DFT results

Compound, Space group, Case, Method, Remark, net magnetic moment μ [μB per atom]
LuNiP2, #65, -, PBE, -, 0.00
MnFePtNi, #99, -, WC, not the ground state, 1.89
Co5Al, #189, ε_biax = -1% in the (0001) plane, r2SCAN, -, 1.37
CaFeIrGe2, #119, -, r2SCAN, -, 0.55
Mn5Co6Al, Cmmm, -, PBEsol, -, 1.67
Mn5Ga2Al, #139, -, r2SCAN, not the ground state; doubtful: it relaxed to a cell whose proportions differ from the given one's by over 8%, 2.01
Pr2O2Se, #164, -, WC, -, 0.80
SnV2S5Te, #156, "+1.5% biaxial strain parallel to (0001), zero out-of-plane strain", LDA, -, 0.10
C16H24Br4CuN2, #5, -, r2SCAN, -, 0.02
NbCo2Cu, I4/mmm, on the lattice of MoCo2Cu, PBEsol, -, 0.00
Na3Mn2BiO6, #5, ε_biax = +0.75% in the (001) plane, EV93, -, 0.00
Co3FePdNi3, #99, -, SCAN+rVV10, -, 1.36